DFT results

O-site vacancy in amorphous quaternary In–Sn–Zn–O, In:Sn:Zn = 3:1:2, site-averaged value by HISS (remark: a learned potential made the glass; not checked against measurements) => lowest single-hop barrier (charge +2, the vacancy moves) 0.72 eV
interstitial H in amorphous In-Ga-Sn-Zn oxide (In:Ga:Sn:Zn = 2:1:1:2), mean over sites by HSE06 (remark: a learned potential made the glass; not checked against measurements) => lowest single-hop barrier (charge +1, the proton moves to another O) 0.75 eV
interstitial Cl in amorphous InGaZnO4, mean over sites by HSE06 (remark: a learned potential made the glass; not checked against measurements; a lower hop is often missed; one hop doesn't show how mobile it is) => lowest single-hop barrier (charge -1, Cl moves to another place) 1.21 eV
oxygen vacancy (V_O) in amorphous indium tantalum oxide with In:Ta = 5:1, site-averaged value by HSE06 (relaxed in HSE06) (remark: a learned potential made the glass; not checked against measurements) => lowest single-hop barrier (charge +2, the vacancy moves) 0.63 eV
Cl-doped amorphous In-Ga-O (one Cl_O, In:Ga = 1:1), site-averaged value by r2SCAN (remark: a learned potential made the glass; not checked against measurements; a lower hop is often missed; one hop doesn't show how mobile it is) => lowest single-hop barrier (charge +1, Cl moves to another place) 1.86 eV
O interstitial in amorphous Ga2O3, mean over 4 sites with 4 Ga around the defect's anion by HSE06 (remark: a learned potential made the glass; not checked against measurements; a lower hop is often missed) => lowest single-hop barrier (charge -2, the spare oxide ion moves on) 0.93 eV
interstitial H in amorphous In-Ti oxide (In:Ti = 5:1), mean over sites by HISS (remark: a learned potential made the glass; not checked against measurements) => lowest single-hop barrier (charge +1, the proton moves to another O) 0.86 eV
an O vacancy in amorphous In-Ga-Zn oxide (In:Ga:Zn = 5:1:6), mean over 3 sites with 1 In + 3 Zn around the O site by HSE06 (remark: a learned potential made the glass; not checked against measurements) => lowest single-hop barrier (charge +2, the vacancy moves) 0.48 eV